DFT results

compound & space group & method & calculated least direct gap [eV] & density [g/cm³] & energy above competing phases [meV/atom] \\
\hline
tetragonal MgBeS₂ & No. 122 & hybrid DFT (HSE06) & 4.16 & 2.24 & 59 \\